DFT results

[HSE06 on r²SCAN+rVV10 geometries] layered hexagonal (held flat) AlN with B on 8.33% of the cation sites, clamped to the wurtzite phase's (0001) plane at -3% biaxial strain, one quasi-random Al44B4N48 cell (remark: this method missed its lab check): computed band gap (counting any defect levels) = 5.05 eV
[HSE06 on r²SCAN+rVV10 geometries] ZrO₂ (polar orthorhombic Pca2₁) doped with Ga on 6.25% of the cation sublattice and charge-balanced by vacancies on 1.56% of O sites, (111) layer biaxially strained by 0%, one Zr₃₀Ga₂O₆₃ quasirandom cell, no configurational averaging (remark: not checked against measurements): computed band gap (counting any defect levels) = 5.14 eV
[HSE06 on r²SCAN+rVV10 geometries] rutile TiO₂/ZrO₂ (100) superlattice, P2 phase, 1/3 stacking of cation planes, no applied stress (remark: not checked against measurements): computed band gap = 4.56 eV
[HSE06 on r²SCAN+rVV10 geometries] anatase TiO₂ supercell of 8 formula units with 2 Ti replaced by Al and 2 Li added interstitially, lowest-energy configuration found, relaxed to zero stress, space group P4̄m2 (remark: not checked against measurements): computed band gap = 3.47 eV
[DFT (LDA)] NaCl-type GaN with 16.7% Mg and 16.7% Ti substitution on the cation sublattice, stress-free, Ga₃₂Mg₈Ti₈N₄₈ SQS supercell, one configuration (remark: the same calculation in HSE06 missed its lab check): computed band gap (counting any defect levels) = 1.43 eV
[HSE06 on r²SCAN+rVV10 geometries] AbBcA BaCcB configuration of double-layer Ga₂Se₃ (α-In₂Se₃ structure type, outer cations tetrahedral, inner cations octahedral), anion positions in capital letters, lowest atomic plane first (remark: not checked against measurements): computed band gap = 1.71 eV
[r²SCAN+rVV10] zinc blende GaN with Mg on 33.3% of the cation sites and Ta on 16.7% of the cation sites, stress-free, one quasi-random Ga24Mg16Ta8N48 cell (remark: the same calculation in HSE06 missed its lab check): computed band gap (counting any defect levels) = 1.11 eV
[HSE06 on r²SCAN+rVV10 geometries] defect-pyrochlore SrZrO3, stress-free, space group I4122 (remark: not checked against measurements; the defect-pyrochlore cell's phonons weren't tested): computed band gap = 2.33 eV